First-principles data

Calculations on the V-Cr-Re compound V8CrRe (#12) with vdW-DF-cx yield a DOS near EF (about ±0.2 eV) of 1.274 states/eV per atom.